DFT results

[r2SCAN] Rh₂Na₂GeO₆ [No. 12]: electrons per atom (filled shells, Rh 4d) = 7.3, band centre from the valence band top (filled shells, Rh 4d) = -2.17 eV, electrons per atom (filled shells, Ge 4s) = 0.7, band centre from the valence band top (filled shells, Ge 4s) = -7.99 eV, electrons per atom (filled shells, Ge 4p) = 0.9, band centre from the valence band top (filled shells, Ge 4p) = -6.02 eV
[r2SCAN] IrAgCs₂F₆ [No. 225]: electrons per atom (filled shells, F 2p) = 5.7, band centre from the valence band top (filled shells, F 2p) = -4.81 eV
[r2SCAN] Pt₅RhMn₂ [No. 55]: electrons per atom (filled shells, Mn 3d) = 5.5, band centre from the Fermi level (filled shells, Mn 3d) = -2.78 eV, electrons per atom (filled shells, Rh 4d) = 8.3, band centre from the Fermi level (filled shells, Rh 4d) = -2.46 eV, electrons per atom (filled shells, Pt 5d) = 9.0, band centre from the Fermi level (filled shells, Pt 5d) = -3.54 eV
[r²SCAN+rVV10] AgSn2SbSe4 [P2/m]: electrons per atom (filled shells, Ag 4d) = 9.9, band centre from the Fermi level (filled shells, Ag 4d) = -3.87 eV, electrons per atom (filled shells, Sn 5s) = 1.9, band centre from the Fermi level (filled shells, Sn 5s) = -6.21 eV, electrons per atom (filled shells, Sn 5p) = 1.8, electrons per atom (filled shells, Sb 5s) = 1.9
[r2SCAN] ordered Hf₀.₇₅Ti₀.₂₅O₂ [No. 121]: electrons per atom (filled shells, Hf 5d) = 1.6, band centre from the valence band top (filled shells, Hf 5d) = -3.40 eV, electrons per atom (filled shells, Ti 3d) = 2.0, band centre from the valence band top (filled shells, Ti 3d) = -3.00 eV, electrons per atom (filled shells, O 2p) = 4.9, band centre from the valence band top (filled shells, O 2p) = -2.39 eV
[r²SCAN+rVV10] Mg2TeSe [R3m]: electrons per atom (filled shells, Te 5s) = 1.9, band centre from the valence band top (filled shells, Te 5s) = -10.03 eV, electrons per atom (filled shells, Te 5p) = 5.4, band centre from the valence band top (filled shells, Te 5p) = -1.51 eV, electrons per atom (filled shells, Se 4p) = 5.4, band centre from the valence band top (filled shells, Se 4p) = -2.22 eV
[r2SCAN] PdSrGe₂ [No. 63]: electrons per atom (filled shells, Pd 4d) = 9.3, band centre from the Fermi level (filled shells, Pd 4d) = -3.61 eV, electrons per atom (filled shells, Ge 4s) = 1.5, band centre from the Fermi level (filled shells, Ge 4s) = -8.53 eV, electrons per atom (filled shells, Ge 4p) = 3.0, band centre from the Fermi level (filled shells, Ge 4p) = -2.80 eV
[r2SCAN] Gd6BiO12 [R-3]: electrons per atom (filled shells, Gd 5d) = 1.2, band centre from the Fermi level (filled shells, Gd 5d) = -2.45 eV, electrons per atom (filled shells, Gd 4f) = 7.0, band centre from the Fermi level (filled shells, Gd 4f) = -2.32 eV, electrons per atom (filled shells, Bi 6s) = 1.0, band centre from the Fermi level (filled shells, Bi 6s) = -8.63 eV
[r2SCAN] SnNb₂O₆ (tin niobate) [No. 160]: electrons per atom (filled shells, O 2p) = 4.8, band centre from the valence band top (filled shells, O 2p) = -2.98 eV
[r2SCAN] Ti4GaAsN2 [P-6m2]: electrons per atom (filled shells, Ti 3d) = 2.7, band centre from the Fermi level (filled shells, Ti 3d) = -2.78 eV, electrons per atom (filled shells, Ga 4s) = 1.2, band centre from the Fermi level (filled shells, Ga 4s) = -6.33 eV, electrons per atom (filled shells, Ga 4p) = 2.3, band centre from the Fermi level (filled shells, Ga 4p) = -2.83 eV
[r2SCAN] Al₂Ru₂YB [No. 123]: electrons per atom (filled shells, B 2p) = 2.3, band centre from the Fermi level (filled shells, B 2p) = -3.89 eV
[r2SCAN] W₃TiCs₂O₁₂ [No. 166]: electrons per atom (filled shells, Cs 5p) = 6.0, band centre from the valence band top (filled shells, Cs 5p) = -6.15 eV, electrons per atom (filled shells, Ti 3d) = 1.9, band centre from the valence band top (filled shells, Ti 3d) = -2.74 eV, electrons per atom (filled shells, W 5d) = 3.0, band centre from the valence band top (filled shells, W 5d) = -4.12 eV
[r2SCAN] D023 zirconium trialuminide: electrons per atom (filled shells, Zr 4d) = 3.5, band centre from the Fermi level (filled shells, Zr 4d) = -2.36 eV, electrons per atom (filled shells, Al 3p) = 2.1, band centre from the Fermi level (filled shells, Al 3p) = -3.64 eV
[r2SCAN] Al₃Mo₁₂Si [No. 47]: electrons per atom (filled shells, Mo 4d) = 5.3, band centre from the Fermi level (filled shells, Mo 4d) = -2.79 eV, electrons per atom (filled shells, Al 3p) = 2.2, band centre from the Fermi level (filled shells, Al 3p) = -3.29 eV, electrons per atom (filled shells, Si 3p) = 2.8, band centre from the Fermi level (filled shells, Si 3p) = -4.24 eV
[r2SCAN] Sr2NiBiN [P4/mmm]: electrons per atom (filled shells, Ni 3d) = 8.7, band centre from the Fermi level (filled shells, Ni 3d) = -2.07 eV, electrons per atom (filled shells, Bi 6s) = 1.8, band centre from the Fermi level (filled shells, Bi 6s) = -10.49 eV, electrons per atom (filled shells, Bi 6p) = 4.4, band centre from the Fermi level (filled shells, Bi 6p) = -1.96 eV
[r2SCAN] Ru₆Ta₇B₈ [No. 175]: electrons per atom (filled shells, Ta 5d) = 3.9, band centre from the Fermi level (filled shells, Ta 5d) = -3.93 eV, electrons per atom (filled shells, Ru 4d) = 7.2, band centre from the Fermi level (filled shells, Ru 4d) = -3.54 eV, electrons per atom (filled shells, B 2p) = 2.5, band centre from the Fermi level (filled shells, B 2p) = -5.28 eV